DFT results

With LAK on r²SCAN geometries, we obtain for an O atom (bonded to 2 In and 1 Zn; 3.99 Å from the defect) at an O vacancy (charge +2; the missing O was bonded to 2 Ga and 1 Zn; nearest metals Ga at 2.1 Å, Ga at 2.7 Å, Zn at 2.7 Å, Ga at 3.4 Å and Zn at 3.9 Å) in a-InGaZnO4 cooled at a rate of 270 × 10¹² K/s (remark: such values missed their lab check; a learned potential made the glass; the sign means little, as η is near 1) a ¹⁷O quadrupole coupling C_Q (eQV_zz/h) of -4.02 MHz.